formula	symmetry	system	method	remark	result	lab value
tetragonal BaTiO<sub>3</sub>	-	-	PBEsol	doubtful	hole effective mass (harmonic mean over directions) 1.226 m_0	-
Ti<sub>3</sub>Mn<sub>3</sub>InSb	Amm2, No. 38	-	r2SCAN	doubtful	average DOS within approximately ±0.2 eV of the Fermi level 0.734 states/eV per atom; near-E<sub>F</sub> spin polarization 1.39 %; maximum site-projected spin moment 3.299 Bohr magnetons	-
Be<sub>2</sub>Ir<sub>4</sub>GaAl	R-3m, No. 166	biaxially strained by +0.8% in the (0001) plane	PET-OMat-S (machine-learned potential)	-	volume per atom 13 Å^3/atom	-
Sr<sub>3</sub>HfTi<sub>2</sub>O<sub>9</sub>	P4/mmm, No. 123	-	PBE	-	length of lattice vector a 4.025 angstrom; lattice constant c 11.98 angstrom; ρ 5.828 g/cm³; ⟨d<sub>NN</sub>⟩ 2.143 angstrom	-
BaSnNCl	R3m	-	PBEsol	-	hole effective mass (harmonic mean over directions) 0.720 m_0	-
Ta2SSe3	P3m1	-	r2SCAN	doubtful: it includes the strain energy of another functional's geometry	formation energy -1.0 eV per atom	-
Cu2AuAl	Fm-3m	at 7.5 GPa	PBEsol	-	volume per atom 13 Å^3/atom	-
Al<sub>2</sub>NbRu<sub>3</sub>	P4/mmm, No. 123	-	PBEsol	-	min. optical phonon freq. at Γ (imag. as negative) 100.4 cm^-1	-
Cs2MoNaF6	Fm-3m	-2.4% biaxial strain in the (111) plane	PET-OMat-S (machine-learned potential)	-	volume per atom 18 Å^3/atom	-
LaFeO<sub>3</sub>	R-3c, No. 167	at 4 GPa	PBE	-	net magnetic moment μ 0.6 μ_B/atom	LaFeO3 (orthorhombic perovskite, Pnma) at ambient pressure: saturation moment per atom 0.0088 μB (single crystal, in a saturating field, weak ferromagnetic moment of canted antiferromagnet, bulk)
CrNiSe<sub>2</sub>	P-3m1, No. 164	+0.8% [1-100] uniaxial strain	HSEsol	-	maximum site-projected spin moment 3.202 Bohr magnetons	-
Ag<sub>2</sub>Cu<sub>3</sub>NiSn<sub>2</sub>	Amm2, No. 38	biaxially strained by -2% in the (001) plane	CHGNet 0.3.0 (machine-learned potential)	-	strain energy per atom 2.596 meV atom⁻¹; average of the two in-plane principal stresses (tension taken as positive) -1.393 GPa	-
Hf2Pd	I4/mmm	-	PET-OMat-S (machine-learned potential)	without LO-TO splitting	ω<sub>max</sub>(Γ) 163 cm^-1	-
W<sub>2</sub>Mo<sub>2</sub>BP	P2<sub>1</sub>, No. 4	-	r2SCAN	-	length of lattice vector a 5.533 angstrom; lattice parameter b 5.036 angstrom; lattice constant c 6.299 angstrom; ρ 11.85 g/cm³; ⟨d<sub>NN</sub>⟩ 2.281 angstrom; cell angle beta (conventional cell) 106.1 °	-
AuMnAs	P4/nmm, No. 129	-	PET-OMat-S (machine-learned potential)	not the ground state	volume per atom 18 Å^3/atom	-
MoWN<sub>2</sub>	P4/mmm, No. 123	in the unit cell of ZrWN<sub>2</sub>	PBE	-	average DOS within approximately ±0.2 eV of the Fermi level 0.767 states/eV per atom; Fermi-surface average of v<sub>F</sub> 5.063 10⁵ m/s	-